Calculated properties

SiO₂ [Aea2]; PBE; magnetic moment per atom 0.00 μ_B/atom
Co20Al3B6 [Fm-3m]; r2SCAN; atomic volume 9.7 A^3/atom
NiFe2OF6 [Cc]; r2SCAN+U; E_form -2.26 eV atom⁻¹
Na₂PdI₄ [P4/mmm]; r2SCAN+rVV10; calculated band gap Eg 0.60 eV
Ta₄RhB₄ [Immm]; PBE; magnetic moment per atom 0.00 μ_B/atom
CrRu₃Si₃Te [R3], treated as non-magnetic; r2SCAN; bulk modulus K 169 GPa
LiSbO3 [R-3]; an optimally tuned hybrid (PBE-based); tuned fraction of short-range exact exchange 25.6 %; WF spread Ω for the orbital used to tune the hybrid 0.90 Å²
UNiBeTe [P2₁/m]; r2SCAN+rVV10; largest atomic magnetic moment 2.32 Bohr magnetons; magnetisation μ0M 0.00 T; magnitude of the spin polarization at the Fermi level 0.0 %; lowest energy among non-FM spin configurations, referenced to FM -11 meV per magnetic atom
Cs₂HgPdF₆ [Fm3̄m], transition: Néel; r2SCAN fit to orders; Néel temperature in the mean-field approximation from a fit to the energies of magnetic configurations 123 K; θCW (fit to energies of magnetic configurations) -314 K; magnon bandwidth from energy mapping 59 meV; spin-wave speed c from a spin model fitted to the energies of magnetic orderings 40.0 km/s
Rb2NiPdF6 [P4/mmm]; r2SCAN linear response; spin-wave bandwidth (linear response) 266 meV; linear-response Curie–Weiss temperature ΘCW -669 K; linear-response magnon speed 75.4 km/s
CsTaTe₃ [P6₃mc]; r2SCAN; E_form -0.75 eV atom⁻¹
La₃RhPtAu₄ [Amm2]; r2SCAN; atomic volume 23.9 A^3/atom